Q: What does DFT (PBEsol) give for the Cu monomer on Ru(0001) with a quarter of the first-layer atoms replaced by W (remark: the same calculation in r2SCAN+rVV10 missed its lab check on metal adatoms; the added element's arrangement is assumed)?
A: The E_ads (vs. isolated atom, negative = bound) is -3.733 eV.

Q: What does DFT (PBEsol) give for a lone C ad-atom on Al(111) (remark: not checked against measurements)?
A: The E_ads (vs. isolated atom, negative = bound) is -7.128 eV.

Q: What does r2SCAN+rVV10 give for a lone Rh ad-atom on Mo(100) (remark: this method missed its lab check on metal adatoms; the slab's magnetism may be an artefact)?
A: The E_ads (vs. isolated atom, negative = bound) is -6.125 eV.

Task: estimate the DFT (PBEsol) result for Ru adatom on Ru(1 ML)/Ir(111), pseudomorphic (remark: the same calculation in r2SCAN+rVV10 missed its lab check on metal adatoms; the added element's arrangement is assumed).
Answer: E_ads (vs. isolated atom, negative = bound) -6.657 eV

Task: estimate the DFT (PBEsol) result for a single Cl adatom on Ta(110) (remark: not checked against measurements).
Answer: E_ads (vs. isolated atom, negative = bound) -5.056 eV

Q: What does DFT (PBEsol) give for an isolated Mo adatom on a pseudomorphic Ir monolayer on Rh(111) (remark: the same calculation in r2SCAN+rVV10 missed its lab check on metal adatoms; the added element's arrangement is assumed)?
A: The E_ads (vs. isolated atom, negative = bound) is -5.894 eV.

Task: estimate the RPBE result for a lone Cu adatom on an Pb-doped Cu(111) surface (1/4 of top-layer sites substituted) (remark: the same calculation in r2SCAN+rVV10 missed its lab check on metal adatoms; the added element's arrangement is assumed).
Answer: E_ads (vs. isolated atom, negative = bound) -2.309 eV

Task: estimate the RPBE result for the Cu monomer on Co(0001) with a quarter of the first-layer atoms replaced by Pd (remark: the same calculation in r2SCAN+rVV10 missed its lab check on metal adatoms; the added element's arrangement is assumed).
Answer: E_ads (vs. isolated atom, negative = bound) -2.581 eV

Task: estimate the rev-vdW-DF2 result for a single Mg adatom on bare α-quartz SiO2(0001), closed by siloxane bridges (remark: the same calculation in r2SCAN+rVV10 missed its lab check on metal adatoms).
Answer: E_ads (vs. isolated atom, negative = bound) -0.123 eV

Task: estimate the HSE06+D3(BJ)//r2SCAN+rVV10 result for a single Y adatom on monolayer MoS2 (remark: the same calculation in r2SCAN+rVV10 missed its lab check on metal adatoms; the program warned about an electronic state).
Answer: E_ads (vs. isolated atom, negative = bound) -2.724 eV

Task: estimate the RPBE result for a lone Ru ad-atom on Pd(100) (remark: the same calculation in r2SCAN+rVV10 missed its lab check on metal adatoms; the slab's magnetism may be an artefact).
Answer: E_ads (vs. isolated atom, negative = bound) -4.157 eV

Q: What does DFT (PBEsol) give for a Si adatom on bare AlN(10-10) (remark: not checked against measurements)?
A: The E_ads (vs. isolated atom, negative = bound) is -3.710 eV.

Q: What does r2SCAN+rVV10 give for an isolated Cu adatom on F-passivated Si(111) with one F per top-layer Si atom (remark: this method missed its lab check on metal adatoms; the adatom is metastable, as it's lower once it enters or rearranges the surface; may depend on the cell and k-mesh; an idealized termination)?
A: The E_ads (vs. isolated atom, negative = bound) is -1.195 eV.

Task: estimate the DFT (PBEsol) result for a single adatom of Mo on a one-layer-thick WSe2 sheet (remark: the same calculation in r2SCAN+rVV10 missed its lab check on metal adatoms).
Answer: E_ads (vs. isolated atom, negative = bound) -0.958 eV

Q: What does RPBE give for the Mo monomer on W(110) with a quarter of the first-layer atoms replaced by Zn (remark: the same calculation in r2SCAN+rVV10 missed its lab check on metal adatoms; the added element's arrangement is assumed)?
A: The E_ads (vs. isolated atom, negative = bound) is -4.992 eV.

Q: What does rev-vdW-DF2 give for a single Rh adatom on bare TiN(111), ending in Ti (remark: the same calculation in r2SCAN+rVV10 missed its lab check on metal adatoms)?
A: The E_ads (vs. isolated atom, negative = bound) is -6.736 eV.

Q: What does RPBE give for an individual F adatom on a bare (100)-oriented cubic TaN substrate with structural distortion (remark: not checked against measurements; a soft, vacancy-free slab, unlike the real crystal)?
A: The E_ads (vs. isolated atom, negative = bound) is -5.481 eV.

Task: estimate the DFT (PBEsol) result for a lone Co ad-atom on Ag(111) (remark: the same calculation in r2SCAN+rVV10 missed its lab check on metal adatoms).
Answer: E_ads (vs. isolated atom, negative = bound) -2.785 eV

Task: estimate the RPBE result for a single Co adatom on Pt(111) (remark: the same calculation in r2SCAN+rVV10 missed its lab check on metal adatoms).
Answer: E_ads (vs. isolated atom, negative = bound) -3.414 eV

Q: What does r2SCAN+rVV10 give for a C adatom on bare TaC(100) (remark: not checked against measurements)?
A: The E_ads (vs. isolated atom, negative = bound) is -6.249 eV.

Q: What does RPBE give for a lone F ad-atom on Ti(0001) (remark: not checked against measurements)?
A: The E_ads (vs. isolated atom, negative = bound) is -6.134 eV.